C at the Ga position in ordered Ga0.5Al0.5Sb in P-4m2 (ordered alloy) was studied in DD-RSH-CAM, where its minimum C–Sb interatomic distance in charge state +1 equals 2.28 Å, its magnitude of the C displacement from its lattice site for defect charge +1 equals 0.02 Å, its minimum C–Sb interatomic distance in charge state -1 equals 2.34 Å and its magnitude of the C displacement from its lattice site for defect charge -1 equals 0.02 Å.